DFT results

According to r²SCAN+rVV10, the band of the wag of BH2 bonded to Ge and Si (one mode per cell) at the reacting site after the step BH3(g) + H* → BH2* + H2(g) (at a surface Ge atom next to Si) on Si(001)-(2×1):H surface (2.4 nm² cell) (remark: not checked against measurements; the product may have lower forms) has a per-cell infrared absorption intensity for light polarized normal to the surface of 2.6 km/mol.
According to RPBE, Fe segregated at the Σ5 (310)[001] symmetric tilt grain boundary in fcc Cu (one solute atom per 0.81 nm²) (remark: the same calculation in r2SCAN missed its lab check) has an energy change on moving the solute from a substitutional site in bulk Cu to the most stable segregation site of -0.11 eV.
At the r²SCAN molecular dynamics level, the recoil ejection of Ga from the surface of clean (10-10) surface of GaN (kick along the outward normal to the Ga atom, which has 3 Ga-N bonds to the surface and lies 0.26 Å below the highest atom, 0.99 nm² cell at 0 K, one trajectory after a recoil of 10.3 eV) shows a local magnetic moment in the atomic spheres of the Ga at 98.93 fs of 0.02 Bohr magnetons, a local magnetic moment in the atomic spheres of the Ga at 121.38 fs of 0.05 Bohr magnetons and a local magnetic moment in the atomic spheres of the Ga at 146.64 fs of 0.12 Bohr magnetons.
At the DFT-r2SCAN level, Pt on N's site in Nb2N in P-31m (the lowest of the inequivalent sites) (remark: not checked against measurements) shows a solution energy of Pt relative to bulk Pt and N2 of 6.73 eV.
At the DD-r²SCAN level, the Hf-Mg pair (Hf(Si)–Mg(Si)) in beta-silicon nitride (net spin 1 μB at charge -1 and 0 μB at charge -2) (remark: from an extrapolated curve; such barriers missed their lab check, and real ones can be far lower) shows a classical hole capture barrier at charge -2 from the configuration coordinate diagram of 0.71 eV.
According to rev-vdW-DF2, CH3CH2OH(ads) → CH3CHOH(ads) + H(ads) on Ru(0001) at a C2H5 precoverage of 4.9 nm⁻² (1.02 nm² cell) (remark: not checked against measurements; the layer has a lower arrangement that the search missed; the search may have missed a lower arrangement of the layer) has a surface reaction energy ΔE, each adsorbate in its own cell of 0.27 eV.
According to r²SCAN+rVV10, the band of the Mo-Cl stretch of Cl bonded to Mo (mixed with the skeletal bend at Mo bonded to Cl, two O and S; one mode per cell) at the reacting site after the step S-H* + MoO2Cl2 → S-MoO2Cl* + HCl on SH/H-terminated Ge(100)-(2×1) (one of each per dimer, all SH on the same side of the dimer row) (1.3 nm² cell) (remark: the product may have lower forms) has a wave number (harmonic) of 417 cm-1 and a harmonic wavenumber with deuterium substituted for hydrogen of 419 cm-1.
At the r²SCAN on r²SCAN+rVV10 geometries level, intact adsorbed Cl2 on clean (-111) face of ZrO2 in the monoclinic phase (coverage 0.75 per nm²) (remark: at best metastable, as a reacted form is lower) shows a vacuum-level shift upon adsorption (vs. the adsorbate-free surface) of 0.02 eV.
At the LAK on r²SCAN geometries level, a Zn atom (bonded to 4 O and 1 H; to 5 O without the defect; 2.14 Å from the defect) at an O vacancy holding one H (charge +1; as H on metal; the missing O was bonded to 2 In and 2 Zn; nearest metals Zn at 2.2 Å, Zn at 2.3 Å, In at 2.3 Å, In at 2.6 Å and In at 3.0 Å) in amorphous InZnO_x (In/Zn = 2/1) (remark: such values missed their lab check; a learned potential made the glass) shows a C_Q (e²qQ/h) of ⁶⁷Zn of 18.9 MHz.
According to DFT-HSE06, W on Ga's site with added F near the interface of amorphous HfO2 on amorphous InGaZnO4 (1.4 Å into the amorphous InGaZnO4 from interface 1) (remark: one site in one model; includes a wider rearrangement of the stack; not checked against measurements) has a binding energy of F relative to a free F atom (positive if bound), charge state +2 before and after binding of 3.99 eV, a binding energy of F relative to a free F atom (positive if bound), charge state +1 before and after binding of 5.03 eV, a fluorine binding energy (positive when bound, relative to the free atom) for E_F at the top of the valence band of amorphous InGaZnO4 of 0.54 eV, a fluorine binding energy (positive when bound, relative to the free atom) for a midgap Fermi level in amorphous InGaZnO4 of 1.85 eV and a binding energy of F relative to a free F atom (positive if bound), Fermi level at the CBM of amorphous InGaZnO4 of 3.16 eV.
According to DFT-r2SCAN, F_O in amorphous In-Ga-Zn-O (In:Ga:Zn = 2:3:1) (at an O site originally bonded to Ga at 1.91 Å, Zn at 1.95 Å, Zn at 1.98 Å, In at 2.20 Å) (remark: a learned potential made the glass; not checked against measurements; one site in one model; one of its charges may have a lower form; the ion has left its site, so it's more like an interstitial near a neutral vacancy; a lower form of another sort isn't counted) has a (+/-) thermodynamic transition level below the conduction band edge of -0.64 eV.
At the DFT-HSE06 level, the V_O + 2H defect close to the HfO2/Si(001) interface (6.5 Å into the amorphous HfO2 from interface 1, the upper (001) face of Si against HfO2) (remark: one site in one model; this method missed its lab check) shows a Fermi energy relative to the Si VBM at which charge states +2 and 0 are equally stable of 0.97 eV.